trigonal KCaBiCl6 (P-31c)
functional: phonons at Γ and the response to a field (r2SCAN)
εs (AMSET input): 7.1
effective polar phonon frequency in energy units: 24 meV

orthorhombic ScGaS3 (Cmc2_1), temperature: 900, carriers: electrons, doping: 19
functional: phonons at Γ and the response to a field (r2SCAN+rVV10)
εs (AMSET input): 11.2
effective polar phonon frequency in energy units: 45 meV

tetragonal MgZnS2 (P-4m2)
functional: phonons at Γ and the response to a field (r2SCAN+rVV10)
εs (AMSET input): 7.3
effective polar phonon frequency in energy units: 47 meV

CuZn2GaTe4 (I-42m)
functional: phonons at Γ and the response to a field (r2SCAN)
εs (AMSET input): 11.7
effective polar phonon frequency in energy units: 24 meV

trigonal barium zincate (P3_121)
functional: phonons at Γ and the response to a field (r2SCAN)
εs (AMSET input): 13.6
effective polar phonon frequency in energy units: 49 meV

chalcopyrite BeSnAs2
functional: phonons at Γ and the response to a field (r2SCAN)
εs (AMSET input): 13.3
effective polar phonon frequency in energy units: 28 meV

hexagonal La3AgSnS7 (P6_3), temperature: 900, carriers: electrons, doping: 19
functional: phonons at Γ and the response to a field (r2SCAN+rVV10)
εs (AMSET input): 15.8
effective polar phonon frequency in energy units: 31 meV

hexagonal Ba3BiBO3 (P6_3/mmc)
functional: phonons at Γ and the response to a field (r2SCAN+rVV10)
εs (AMSET input): 12.9
effective polar phonon frequency in energy units: 27 meV

Sc2MoO6 (P42/mnm)
functional: phonons at Γ and the response to a field (r2SCAN)
εs (AMSET input): 52.4
effective polar phonon frequency in energy units: 77 meV

tetragonal Cu2MgSnTe4 (I-42m)
functional: phonons at Γ and the response to a field (r2SCAN+rVV10)
εs (AMSET input): 13.6
effective polar phonon frequency in energy units: 24 meV

tetragonal ZnBeTe2 (P-4m2)
functional: phonons at Γ and the response to a field (r2SCAN+rVV10)
εs (AMSET input): 9.3
effective polar phonon frequency in energy units: 33 meV

tetragonal CuZn2AlTe4 (I-42m)
functional: phonons at Γ and the response to a field (r2SCAN+rVV10)
εs (AMSET input): 10.3
effective polar phonon frequency in energy units: 27 meV

cubic Y3Au3Sb4 (I-43d)
functional: phonons at Γ and the response to a field (r2SCAN)
εs (AMSET input): 30.8
effective polar phonon frequency in energy units: 14 meV

triclinic Ca3Cu2(AsO4)4 (P1)
functional: phonons at Γ and the response to a field (r2SCAN+U)
εs (AMSET input): 7.4
effective polar phonon frequency in energy units: 44 meV

HgZnSeS (R3m)
functional: phonons at Γ and the response to a field (r2SCAN+rVV10)
εs (AMSET input): 14.1
effective polar phonon frequency in energy units: 22 meV

rhombohedral CaHfN2 (R-3m)
functional: phonons at Γ and the response to a field (r2SCAN)
εs (AMSET input): 62.9
effective polar phonon frequency in energy units: 72 meV

triclinic Cu2WO4 (P-1)
functional: phonons at Γ and the response to a field (r2SCAN)
εs (AMSET input): 11.7
effective polar phonon frequency in energy units: 35 meV

orthorhombic MgCdSeS (Pna2_1), temperature: 600, bands: hse06, carriers: electrons, doping: 19
functional: phonons at Γ and the response to a field (r2SCAN)
εs (AMSET input): 7.9
effective polar phonon frequency in energy units: 34 meV

orthorhombic ZnAl2GeN4 (Pmn2_1), temperature: 900, bands: hse06, carriers: electrons, doping: 19
functional: phonons at Γ and the response to a field (r2SCAN)
εs (AMSET input): 8.9
effective polar phonon frequency in energy units: 96 meV

monoclinic AgGaTeS (Cc)
functional: phonons at Γ and the response to a field (r2SCAN+rVV10)
εs (AMSET input): 10.8
effective polar phonon frequency in energy units: 27 meV

monoclinic LaSc3Se6 (P2_1/m)
functional: phonons at Γ and the response to a field (r2SCAN)
εs (AMSET input): 20.0
effective polar phonon frequency in energy units: 32 meV

monoclinic SnW2O8 (P2/c)
functional: phonons at Γ and the response to a field (r2SCAN)
εs (AMSET input): 13.1
effective polar phonon frequency in energy units: 61 meV

triclinic Nb2Te9 (P-1), temperature: 300, bands: hse06, carriers: holes, doping: 19
functional: phonons at Γ and the response to a field (r2SCAN+rVV10)
εs (AMSET input): 17.7
effective polar phonon frequency in energy units: 9 meV

ilmenite-type LiAsO3 (R-3), temperature: 300, carriers: electrons, doping: 19
functional: phonons at Γ and the response to a field (r2SCAN+rVV10)
εs (AMSET input): 9.9
effective polar phonon frequency in energy units: 80 meV